Within PBEsol, the band of the antisymmetric deformation of SiH3 bonded to Si (4 modes per cell) at the reacting site after the step Si2H6(g) → SiH3* + SiH3* (at the two atoms of one dimer (bare Si and bare Si)) on H/Si(001)-(2×1) (fully covered apart from the reacting sites) (2.4 nm² per periodic cell) (remark: not checked against measurements; the product may have lower forms) is found to have an IR intensity per cell with the field normal to the surface of 2.9 km/mol.

The band of the bend of CH bonded to two C and Hf (mixed with the C-C stretch of CH bonded to two C and Hf; O-C stretch of CH3 bonded to O; the 2nd highest in wavenumber of 5 such; 6 modes per cell) at the reacting site after the step O-H* + Hf(MeCp)2Me(OMe) → O-Hf(MeCp)2(OMe)* + CH4 on α-cristobalite SiO2(101) with 4.9 single silanols per nm² (1.6 nm² cell) was studied in rev-vdW-DF2 (remark: not checked against measurements; the product may have lower forms), where its IR intensity per cell with the field normal to the surface equals 76 km/mol.

Within r2SCAN+rVV10, the band of the bend of OH bonded to two Al (the 2nd highest in wavenumber of 3 such; one mode per cell) at the reacting site before the step O-H* + MoF6 → O-MoF5* + HF on hydroxylated α-Al2O3(0001), with 15.3 bridging OH per nm² (1.4 nm² cell) (remark: not checked against measurements; less sure, as it couples to atoms that were held) is found to have an IR intensity per cell with the field normal to the surface of 0.0 km/mol.

Within PBEsol, the band of the O-H stretch of hydrogen-bonded OH bonded to two Hf (the higher in wavenumber of 2 such; one mode per cell) at the reacting site after the step O-H* + HfI4 → O-HfI3* + HI on hydroxylated monoclinic HfO₂(-111) slab carrying 2.3 bridging and 2.3 terminal OH groups per square nanometer (1.3 nm² per periodic cell) (remark: not checked against measurements; the product may have lower forms; rough, from few k-points) is found to have an I_IR per cell (in-plane, x + y) of 1300 km/mol.

The band of the antisymmetric N-H stretch of hydrogen-bonded NH2 bonded to Si (one mode per cell) at the reacting site after the step N-H* + MoCl5 → N-MoCl4* + HCl on β-Si₃N₄(0001) surface terminated with 6.0 NH₂ and 6.0 NH per nm² (1.5 nm² per periodic cell) was studied in r2SCAN+rVV10 (remark: not checked against measurements; the product may have lower forms), where its IR intensity per cell with the field normal to the surface equals 17 km/mol.

The band of the bend of OH bonded to three Zn (mixed with the wag of OH2 bonded to Zn; the lower in wavenumber of 2 such; 4 modes per cell) on hydroxylated wurtzite ZnO(10-10) slab bearing 3.0 terminal OH groups, 3.0 bridging OH groups and 3.0 H₂O molecules per square nanometer (1.3 nm² per periodic cell) was studied in PBEsol (remark: not checked against measurements), where its IR intensity per cell with the field normal to the surface equals 8.8 km/mol.

Within PBEsol, the band of the rock of CH3 bonded to N (the 3rd highest in wavenumber of 3 such; 6 modes per cell) at the reacting site after the step Si-H* + Hf(NMe2)4 → Si-Hf(NMe2)3* + HNMe2 on dimerized 2×1 (100) surface of Si₀.₅Ge₀.₅ with one hydrogen atom chemisorbed on each dimer atom (1.2 nm² per periodic cell) (remark: not checked against measurements; one random arrangement of the alloy; the product may have lower forms; rough, from few k-points) is found to have an I_IR per cell (in-plane, x + y) of 12 km/mol.

Within PBEsol, the band of the symmetric C-H stretch of CH2 bonded to C and S (one mode per cell) at the reacting site after the step EtSH → SEt* + H* (EtSH dissociates at a bond to H) on Cu(111) (clean) (0.9 nm² per periodic cell) (remark: not checked against measurements; the product may have lower forms) is found to have an IR intensity per cell with the field normal to the surface of 0.3 km/mol.